Calculated properties

- dissociation of adsorbed AlH<sub>3</sub>I into AlH<sub>2</sub>I* and H* on Al-terminated ZrAl<sub>3</sub>(110) (D0₂₃ structure): harmonic transition-state theory on r2SCAN+rVV10//rev-vdW-DF2 (remark: the same calculation in rev-vdW-DF2 missed its lab check on barriers) lg(k<sub>fwd</sub>/s⁻¹) at 200 °C 12.1, lg(k<sub>fwd</sub>/s⁻¹) at 300 °C 12.3, lg(k<sub>fwd</sub>/s⁻¹) at 400 °C 12.5, log10(k<sub>rev</sub>/s⁻¹) at 300 °C, per site at unit coverages 10.2
- anatase TiO<sub>2</sub> in #141, titanium monovacancy (V<sub>Ti</sub>), net spin 2 μB at charge 0 and 1 μB at charge -1, in a metastable form at charge 0: HISS + one-dimensional multiphonon theory with HSE06 coupling (remark: one charge is never the lowest (negative U); one vibration describes it poorly; the carrier changes its orbital on the way; other routes probably dominate; such values missed their lab check badly, and real capture can be far faster) electron-capture cross section of the 0 charge state at 300 K, direct multiphonon process 1.8e-20 cm²
- GaAs, substitutional carbon impurity at the arsenic site paired with an arsenic monovacancy (C<sub>As</sub>–V<sub>As</sub>), charge +1, spin 1/2, about Cs symmetry, nucleus: Ga with 4 As at 2.45 to 2.47 Å, 3.99 Å from the atom with the most spin: DD-PBE0 on HSE06 geometries (remark: this charge is never the stable one; the isotropic part lacks core polarization) isotropic hyperfine parameter a(⁶⁹Ga) 39.8 MHz, b(⁶⁹Ga) (axial hf term, A∥ = a + 2b) 3.82 MHz
- 4H-SiC(11-20) with an overlayer of SiO<sub>2</sub>, O vacancy (charge +2; 2.0 Å into the amorphous SiO2 from the interface; nearest its centre are O at 1.4 Å, Si at 1.8 Å and Si at 2.3 Å) in a stack: PBEsol on HSE06 geometries (remark: atoms' shifts narrowly missed their lab check; one small model of the interface; atoms move off their sites) defect-induced initial-state Si 2p core-level shift for one atom 3.7 Å from the defect center 0.87 eV, defect-induced initial-state C 1s core-level shift for one atom 3.8 Å from the defect center 1.09 eV, defect-induced initial-state O 1s core-level shift for one atom 3.9 Å from the defect center 1.63 eV, defect-induced initial-state O 1s core-level shift for one atom 4.1 Å from the defect center 0.59 eV